| formula | case | functional | remark | host-core-aligned shift of the valence band maximum (VBM) with doping [eV] | retained spectral weight at the valence band maximum (VBM) [%] | F character at the top of the valence band [%] | VBM spin splitting (minority − majority) [eV] | doping-induced conduction band edge shift (aligned at the host cores) [eV] | retained spectral weight at the conduction band minimum (CBM) [%] |
|---|---|---|---|---|---|---|---|---|---|
| 2H-MoS2 (P63/mmc) with F on 2.08% of the S sites (7.7×10²⁰ cm⁻³) | bulk layered crystal, periodic array of neutral dopants, at the undoped r2SCAN+rVV10 lattice, site symmetry m, no spin-orbit coupling | LAK on r2SCAN+rVV10 geometries | not checked against measurements; another form is close in energy, and other methods may prefer it | -0.014 | 97 | 0.3 | 0.018 | 0.003 | 81 |